Calculated properties

When potassium in aluminum at 600 K is calculated with DFT-r2SCAN, the free energy change per solute atom on segregation from the bulk to grain boundaries is -1.77 eV, the solute segregation energy at the strongest trapping site is -2.53 eV and the volume change per dissolved impurity atom is 22.2 Å³.

When silicon in copper at 550 K is calculated with DFT-r2SCAN, the free energy change per solute atom on segregation from the bulk to grain boundaries is -0.419 eV, the solute segregation energy at the strongest trapping site is -0.515 eV and the volume change per dissolved impurity atom is 0.768 Å³.

We ran DFT-r2SCAN on Y in Cu at 800 K and found that its free energy change per solute atom on segregation from the bulk to grain boundaries is -1.38 eV, its solute segregation energy at the strongest trapping site is -1.65 eV and its volume change per dissolved impurity atom is 16.6 Å³.

When iodine in aluminum at 900 K is calculated with DFT-r2SCAN, the free energy change per solute atom on segregation from the bulk to grain boundaries is -1.78 eV, the solute segregation energy at the strongest trapping site is -2.25 eV and the volume change per dissolved impurity atom is 18.7 Å³.

When selenium in copper at 550 K is calculated with DFT-r2SCAN, the free energy change per solute atom on segregation from the bulk to grain boundaries is -0.832 eV, the solute segregation energy at the strongest trapping site is -1.11 eV and the volume change per dissolved impurity atom is 7.65 Å³.

We ran DFT-r2SCAN on sulfur in silver at 750 K and found that its free energy change per solute atom on segregation from the bulk to grain boundaries is -0.474 eV, its solute segregation energy at the strongest trapping site is -0.754 eV and its volume change per dissolved impurity atom is 1.37 Å³.

When Ba in Cu at 750 K is calculated with DFT-r2SCAN, the free energy change per solute atom on segregation from the bulk to grain boundaries is -2.25 eV, the solute segregation energy at the strongest trapping site is -2.83 eV and the volume change per dissolved impurity atom is 25.4 Å³.

When bismuth in silver at 900 K is calculated with DFT-r2SCAN, the free energy change per solute atom on segregation from the bulk to grain boundaries is -0.262 eV, the solute segregation energy at the strongest trapping site is -0.623 eV and the volume change per dissolved impurity atom is 12.8 Å³.

When Cl in Cu at 600 K is calculated with DFT-r2SCAN, the free energy change per solute atom on segregation from the bulk to grain boundaries is -1.08 eV, the solute segregation energy at the strongest trapping site is -1.34 eV and the volume change per dissolved impurity atom is 8.57 Å³.

We ran DFT-r2SCAN on Pd in Cu at 600 K and found that its free energy change per solute atom on segregation from the bulk to grain boundaries is -0.188 eV, its solute segregation energy at the strongest trapping site is -0.374 eV and its volume change per dissolved impurity atom is 4.03 Å³.

When strontium in copper at 600 K is calculated with DFT-r2SCAN, the free energy change per solute atom on segregation from the bulk to grain boundaries is -1.96 eV, the solute segregation energy at the strongest trapping site is -2.33 eV and the volume change per dissolved impurity atom is 20.6 Å³.

When potassium in copper at 600 K is calculated with DFT-r2SCAN, the free energy change per solute atom on segregation from the bulk to grain boundaries is -1.81 eV, the solute segregation energy at the strongest trapping site is -1.99 eV and the volume change per dissolved impurity atom is 16.7 Å³.

We ran DFT-r2SCAN on iridium in copper at 600 K and found that its free energy change per solute atom on segregation from the bulk to grain boundaries is -0.123 eV, its solute segregation energy at the strongest trapping site is -0.261 eV and its volume change per dissolved impurity atom is 3.79 Å³.

We ran DFT-r2SCAN on chromium in copper at 550 K and found that its free energy change per solute atom on segregation from the bulk to grain boundaries is -0.311 eV, its solute segregation energy at the strongest trapping site is -0.399 eV and its volume change per dissolved impurity atom is 3.88 Å³.

We ran DFT-r2SCAN on Pd in Al at 600 K and found that its free energy change per solute atom on segregation from the bulk to grain boundaries is -0.352 eV, its solute segregation energy at the strongest trapping site is -0.528 eV and its volume change per dissolved impurity atom is -3.66 Å³.

When bromine in aluminum at 600 K is calculated with DFT-r2SCAN, the free energy change per solute atom on segregation from the bulk to grain boundaries is -1.57 eV, the solute segregation energy at the strongest trapping site is -1.93 eV and the volume change per dissolved impurity atom is 12.8 Å³.

When boron in silver at 500 K is calculated with DFT-r2SCAN, the free energy change per solute atom on segregation from the bulk to grain boundaries is -0.392 eV, the solute segregation energy at the strongest trapping site is -0.742 eV and the volume change per dissolved impurity atom is 11.0 Å³.

When Ru in Cu at 550 K is calculated with DFT-r2SCAN, the free energy change per solute atom on segregation from the bulk to grain boundaries is -0.175 eV, the solute segregation energy at the strongest trapping site is -0.251 eV and the volume change per dissolved impurity atom is 3.06 Å³.